First-principles data

the reaction CHC(O)O* → CC(O)O* + H* on Mo(321) | optB88-vdW//rev-vdW-DF2 (remark: the same calculation in rev-vdW-DF2 missed its lab check) | forward activation barrier from the adsorbed reactant: 0.44 eV
the reaction CH3C(C)CHCC* → CH3C(C)CHC* + C* on Ru(0001) | optB88-vdW//rev-vdW-DF2 (remark: the same calculation in rev-vdW-DF2 missed its lab check) | forward activation barrier from the adsorbed reactant: 1.12 eV